First-principles data

Formula, Space group, Case, experiment, Method, Result
rock-salt MgTe, -, -, "MgTe (wurtzite, P63mc): density 3.85 g/cm³", PBE, theoretical density 4.736 g/cc; mean nearest-neighbor separation 2.986 Å; unit cell dimension a 5.972 Å; mean separation ⟨d⟩ between tellurium and its 6 closest neighbors 2.986 Å
AlGaNP, Pm, 2 + 2 superlattice, -, PBE, "theoretical density 3.736 g/cc; mean nearest-neighbor separation 2.058 Å; unit cell dimension a 7.135 Å; unit cell dimension b 3.502 Å; lattice parameter c 10.08 Å; ∠(a, c) of the conventional cell 90.84 deg"
3R-MoSe2, R3m, -, "a = 3.292, c = 19.392 Å (3R); MoSe2 (hexagonal, P63/mmc): density 6.9 g/cm³ (298 K)", PBE+D3(BJ), theoretical density 7.135 g/cc; mean nearest-neighbor separation 2.528 Å; unit cell dimension a 3.284 Å; lattice parameter c 18.98 Å; mean separation ⟨d⟩ between selenium and its 3 closest neighbors 2.528 Å
BAlSbAs, Pc, 2 + 2 superlattice, -, PBEsol, "theoretical density 4.769 g/cc; mean nearest-neighbor separation 2.243 Å; unit cell dimension a 6.493 Å; unit cell dimension b 7.649 Å; lattice parameter c 6.575 Å; ∠(a, c) of the conventional cell 90.06 deg"
Mg2Zn2S3Te, Pmm2, -, -, PBE, theoretical density 3.500 g/cc; mean nearest-neighbor separation 2.449 Å; unit cell dimension a 4.063 Å; unit cell dimension b 4.106 Å; lattice parameter c 11.46 Å; mean separation ⟨d⟩ between magnesium and its 4 closest neighbors 2.539 Å
Ge2 Si1 Ti1, P-4m2, periodic 1/1 multilayer, -, PBE, theoretical density 3.872 g/cc; mean nearest-neighbor separation 2.461 Å; unit cell dimension a 3.932 Å; lattice parameter c 6.135 Å; mean separation ⟨d⟩ between silicon and its 4 closest neighbors 2.428 Å; mean separation ⟨d⟩ between titanium and its 4 closest neighbors 2.563 Å
FeNiB2, Pmc21, 1 + 1 superlattice, -, PBEsol, theoretical density 7.363 g/cc; mean nearest-neighbor separation 1.950 Å; unit cell dimension a 3.039 Å; unit cell dimension b 3.902 Å; lattice parameter c 5.179 Å; mean separation ⟨d⟩ between iron and its 7 closest neighbors 2.103 Å
HfZrSiGeO8, P2, 2 + 2 superlattice, -, PBEsol, "theoretical density 6.895 g/cc; mean nearest-neighbor separation 1.788 Å; unit cell dimension a 4.791 Å; unit cell dimension b 10.46 Å; lattice parameter c 4.792 Å; ∠(a, c) of the conventional cell 90.00 deg"
Cu1 Ni1, P-3m1, -, -, PBE, theoretical density 8.894 g/cc; mean nearest-neighbor separation 2.498 Å; unit cell dimension a 2.516 Å; lattice parameter c 8.328 Å; mean separation ⟨d⟩ between nickel and its 12 closest neighbors 2.514 Å
CuPt-ordered Ga0.5Al0.5As, -, -, -, PBE, theoretical density 4.303 g/cc; mean nearest-neighbor separation 2.487 Å; unit cell dimension a 4.068 Å; lattice parameter c 19.92 Å; mean separation ⟨d⟩ between arsenic and its 4 closest neighbors 2.491 Å
YTiC4, Pmmm, -, -, PBEsol, theoretical density 5.501 g/cc; mean nearest-neighbor separation 1.843 Å; unit cell dimension a 2.672 Å; unit cell dimension b 3.430 Å; lattice parameter c 6.087 Å; mean separation ⟨d⟩ between titanium and its 12 closest neighbors 2.299 Å
TaNb2C3, Cm, -, -, PBE, "theoretical density 9.591 g/cc; mean nearest-neighbor separation 2.268 Å; unit cell dimension a 7.819 Å; unit cell dimension b 3.055 Å; lattice parameter c 6.020 Å; ∠(a, c) of the conventional cell 104.1 deg"
Ba1 Ca1 Cl1 N1, R3m, -, -, PBE, theoretical density 4.027 g/cc; mean nearest-neighbor separation 2.686 Å; unit cell dimension a 3.862 Å; lattice parameter c 21.73 Å
kesterite Cu2ZnSnSe4, I-4, -, "density 5.68 g/cm³ (tetragonal), a = 5.681 Å (tetragonal)", PBEsol, theoretical density 5.730 g/cc; mean nearest-neighbor separation 2.421 Å; unit cell dimension a 5.664 Å; lattice parameter c 11.33 Å; mean separation ⟨d⟩ between selenium and its 4 closest neighbors 2.456 Å
ordered Ba0.5Sr0.5Cl2, P4/mmm, periodic 1/1 multilayer, -, PBE, theoretical density 3.248 g/cc; mean nearest-neighbor separation 3.094 Å; unit cell dimension a 5.089 Å; lattice parameter c 7.240 Å; mean separation ⟨d⟩ between strontium and its 8 closest neighbors 3.079 Å; mean separation ⟨d⟩ between barium and its 8 closest neighbors 3.167 Å
As1 Ge1 P1 Zn1, P-4, periodic 2/2 multilayer, -, PBEsol, theoretical density 4.827 g/cc; mean nearest-neighbor separation 2.375 Å; unit cell dimension a 5.536 Å; lattice parameter c 10.95 Å; mean separation ⟨d⟩ between phosphorus and its 4 closest neighbors 2.354 Å; mean separation ⟨d⟩ between arsenic and its 4 closest neighbors 2.425 Å